DFT results

Q: What does SevenNet-0 (machine-learned potential) give for Li2IrReO6 (space group R3)?
A: The lowest optical phonon at the zone centre (negative if imaginary) is 156.1 cm⁻¹.

Task: estimate the PBE+U result for Ca7MnPt2O12 (space group R32).
Answer: largest spin moment on one atom 4.580 μB

Task: estimate the PBEsol result for WGeSi2O8 (space group Pmmm).
Answer: formation energy -2.1 eV/atom

Q: What does PBE give for Ga3Al (space group I4/mmm)?
A: The volume is 18 Å³/atom.